Computed values

amorphous SiO2 with a surface Si-CH3 density of 4.1 nm⁻², etch step (*O)2Si(CH3)2 + HF(g) + NH3(g) → (*O)2SiF(CH3) + CH4(g) + NH3(g) (HF replacing CH3, with NH3 as the proton's relay), at the Si that starts bonded to O at 1.64, O at 1.65, C at 1.84 and C at 1.85 Å, whose 1.84 Å bond breaks, 1.45 nm² cell; r²SCAN+rVV10 (remark: not checked against measurements; may include the release of crowding strain; one patch of a glass that a learned potential made; one site of one small amorphous model); reaction energy from separated reactants to separated products -1.99 eV; reaction energy from separated reactants to adsorbed products -2.42 eV
the reaction CH3NC(CH3)NCH2* + O* → CH3NC(CH3)NCH* + OH* on Ru(10-11); rev-vdW-DF2 (remark: not checked against measurements); ΔrE for separately adsorbed species 0.03 eV
bare Mo(110), reaction MoCl5 → MoCl4* + Cl* at a full inhibitor layer of 2,2,6,6-tetramethyl-3,5-heptanedione (enol) (bound by Hthd → C11H19O2* + ½ H2; 1.3 per nm²), less one molecule per cell,, 1.54 nm² cell; rev-vdW-DF2//r²SCAN+rVV10 (remark: not checked against measurements; its electronic state is in doubt); ΔE, separated reactants → adsorbed products -7.21 eV
the reaction SiCl* → Cl* + Si* on Si/Ti-terminated Ti5Si3(0001); r²SCAN+rVV10//rev-vdW-DF2 (remark: not checked against measurements; run without spin, with rev-vdW-DF2's change with spin added; the program warned about an electronic state); ΔrE for separately adsorbed species -1.60 eV